Simulation summary

Zr2O(AsO4)2 (Cmce) by r2SCAN -> root mean square displacement (RMSD) of O along the crystallographic a axis at 298 K 0.115 Å, rms displacement of O along the b axis at 298 K 0.103 Å, root-mean-square displacement of oxygen along the c axis at 298 K 0.098 Å
σ-nickel pyrophosphate (P2<sub>1</sub>/c) by r2SCAN+U -> root mean square displacement (RMSD) of O along the crystallographic a axis at 298 K 0.090 Å, rms displacement of O along the b axis at 298 K 0.089 Å, root-mean-square displacement of oxygen along the c axis at 298 K 0.089 Å
trigonal SnSb<sub>4</sub>Se<sub>7</sub> (P-3m1) by r2SCAN+rVV10 -> root-mean-square displacement of tin along the c axis at 298 K 0.165 Å, rms displacement of Sn perpendicular to c at 298 K 0.106 Å, root-mean-square displacement of antimony along the c axis at 298 K 0.178 Å, rms displacement of Sb perpendicular to c at 298 K 0.116 Å, root-mean-square displacement of selenium along the c axis at 298 K 0.147 Å, rms displacement of Se perpendicular to c at 298 K 0.102 Å
rhombohedral scandium(III) selenide (R-3) by r2SCAN -> root-mean-square displacement of scandium along the c axis at 298 K 0.095 Å, rms displacement of Sc perpendicular to c at 298 K 0.093 Å, root-mean-square displacement of selenium along the c axis at 298 K 0.093 Å, rms displacement of Se perpendicular to c at 298 K 0.090 Å
monoclinic W<sub>2</sub>Y<sub>2</sub>O<sub>7</sub> (C2/m) by r2SCAN+U -> root mean square displacement (RMSD) of Y along the crystallographic a axis at 298 K 0.076 Å, rms displacement of Y along the b axis at 298 K 0.074 Å, root-mean-square displacement of yttrium along the c axis at 298 K 0.074 Å, root mean square displacement (RMSD) of W along the crystallographic a axis at 298 K 0.056 Å, rms displacement of W along the b axis at 298 K 0.054 Å, root-mean-square displacement of tungsten along the c axis at 298 K 0.054 Å
monoclinic Cr<sub>3</sub>TlS<sub>5</sub> (C2/m) by r2SCAN -> root mean square displacement (RMSD) of S along the crystallographic a axis at 298 K 0.086 Å, rms displacement of S along the b axis at 298 K 0.077 Å, root-mean-square displacement of sulfur along the c axis at 298 K 0.083 Å
hexagonal CoCa<sub>6</sub>N<sub>5</sub> (P6<sub>3</sub>/mcm) by r2SCAN -> root-mean-square displacement of calcium along the c axis at 298 K 0.087 Å, rms displacement of Ca perpendicular to c at 298 K 0.089 Å, root-mean-square displacement of cobalt along the c axis at 298 K 0.086 Å, rms displacement of Co perpendicular to c at 298 K 0.068 Å, root-mean-square displacement of nitrogen along the c axis at 298 K 0.105 Å, rms displacement of N perpendicular to c at 298 K 0.088 Å
monoclinic SnRhCa<sub>2</sub>O<sub>6</sub> (P2<sub>1</sub>/c) by r2SCAN -> root mean square displacement (RMSD) of Sn along the crystallographic a axis at 298 K 0.056 Å, rms displacement of Sn along the b axis at 298 K 0.055 Å, root-mean-square displacement of tin along the c axis at 298 K 0.057 Å, root mean square displacement (RMSD) of O along the crystallographic a axis at 298 K 0.078 Å, rms displacement of O along the b axis at 298 K 0.080 Å, root-mean-square displacement of oxygen along the c axis at 298 K 0.082 Å
monoclinic Ba<sub>2</sub>CuAs<sub>2</sub>O<sub>8</sub> (C2/m) by r2SCAN -> root mean square displacement (RMSD) of As along the crystallographic a axis at 298 K 0.083 Å, rms displacement of As along the b axis at 298 K 0.088 Å, root-mean-square displacement of arsenic along the c axis at 298 K 0.092 Å, root mean square displacement (RMSD) of O along the crystallographic a axis at 298 K 0.104 Å, rms displacement of O along the b axis at 298 K 0.127 Å, root-mean-square displacement of oxygen along the c axis at 298 K 0.125 Å
triclinic CrAlGd<sub>3</sub>S<sub>7</sub> (P1) by r2SCAN -> root mean square displacement (RMSD) of Cr along the crystallographic a axis at 298 K 0.092 Å, rms displacement of Cr along the b axis at 298 K 0.091 Å, root-mean-square displacement of chromium along the c axis at 298 K 0.093 Å, root mean square displacement (RMSD) of S along the crystallographic a axis at 298 K 0.094 Å, rms displacement of S along the b axis at 298 K 0.091 Å, root-mean-square displacement of sulfur along the c axis at 298 K 0.091 Å
triclinic MnPrGeO<sub>5</sub> (P-1) by r2SCAN+U -> root mean square displacement (RMSD) of Ge along the crystallographic a axis at 298 K 0.066 Å, rms displacement of Ge along the b axis at 298 K 0.062 Å, root-mean-square displacement of germanium along the c axis at 298 K 0.061 Å, root mean square displacement (RMSD) of O along the crystallographic a axis at 298 K 0.084 Å, rms displacement of O along the b axis at 298 K 0.082 Å, root-mean-square displacement of oxygen along the c axis at 298 K 0.081 Å
Ag3Mg2SbO6 (P3112) by r2SCAN -> root-mean-square displacement of silver along the c axis at 298 K 0.069 Å, rms displacement of Ag perpendicular to c at 298 K 0.111 Å, root-mean-square displacement of magnesium along the c axis at 298 K 0.088 Å, rms displacement of Mg perpendicular to c at 298 K 0.071 Å, root-mean-square displacement of antimony along the c axis at 298 K 0.062 Å, rms displacement of Sb perpendicular to c at 298 K 0.060 Å